Bi₂CuFeO₆ [R3] was studied in r²SCAN+U, where its largest atomic moment equals 3.78 μB, its magnetisation equals 0.29 T and its lead of parallel spins over the best other order equals 100 meV per magnetic atom.